First-principles data

Crystal, Space group, Theory, Result
tetragonal YIn2BN4, I4/mmm, PBEsol, volume per atom 12.0 Å³/atom
orthorhombic ordered AlP0.5As0.25Sb0.25, Pmm2, LDA, polycrystalline longitudinal elastic wave velocity v_l 6.242 km/s; transverse sound velocity v_t of the polycrystalline aggregate 3.546 km/s; θ_D^el 415.9 K
monoclinic ordered Ta0.5Nb0.5As0.5Sb0.5, Pc, PBE, average distance from the Sb site to its 6 nearest neighbors 2.752 Å
L10 PdPt, P4/mmm, PBEsol, electronic DOS in a window of about ±0.2 eV centered on the Fermi energy 1.821 states/eV per atom; average electron speed at the Fermi level 3.357 10⁵ m/s
orthorhombic Sn2CO6, C222, PBE, crystal density 3.789 g/cm3; ⟨d_NN⟩ 1.641 Å; a-axis lattice constant 5.465 Å; lattice constant b 9.142 Å; unit cell dimension c 6.059 Å; average distance from the Sn site to its 4 nearest neighbors 1.950 Å
orthorhombic Zr2TiVSi4, Pmm2, r2SCAN, formation energy from the elements -0.52 eV atom⁻¹
B2 MgLi, -, MACE-MPA-0 (machine-learned potential), volume per atom 20.3 Å³/atom
monoclinic HgZnGaAs2, P2/m, revTPSS, electronic DOS in a window of about ±0.2 eV centered on the Fermi energy 0.350 states/eV per atom